| compound | space group | theory | result |
|---|---|---|---|
| W₂AmCuO₈ | P-1 | r²SCAN | EFG V_zz (Cu) 10.6 ×10²¹ V/m²; η of the EFG at Cu 0.54; magnitude of the Cu quadrupole coupling constant 56.1 MHz; highest nuclear quadrupole resonance frequency of copper 29.4 MHz |
| La4Ir2Ge | I-42d | r²SCAN | EFG V_zz (La) -6.91 ×10²¹ V/m²; η of the EFG at La 0.36; magnitude of the La quadrupole coupling constant 34.4 MHz; highest nuclear quadrupole resonance frequency of lanthanum 7.28 MHz; EFG V_zz (Ge) 4.11 ×10²¹ V/m²; η of the EFG at Ge 0.00 |
| CsNbO₈P₂ | P2₁/c | r²SCAN | EFG V_zz (Cs) 5.44 ×10²¹ V/m²; η of the EFG at Cs 0.18; magnitude of the Cs quadrupole coupling constant 0.452 MHz; highest nuclear quadrupole resonance frequency of cesium 0.096 MHz; EFG V_zz (Nb) -6.84 ×10²¹ V/m²; η of the EFG at Nb 0.08 |
| AlInBa | Pnma | r²SCAN | EFG V_zz (Ba) 7.53 ×10²¹ V/m²; η of the EFG at Ba 0.36; magnitude of the Ba quadrupole coupling constant 43.0 MHz; highest nuclear quadrupole resonance frequency of barium 22.0 MHz; EFG V_zz (In) -1.44 ×10²¹ V/m²; η of the EFG at In 0.46 |